DFT results

Sr2Ir2GaSi (P4mm) by BEEF-vdW -> density of electronic states g(E) within roughly 0.4 eV on either side of the Fermi level 0.487 states/eV per atom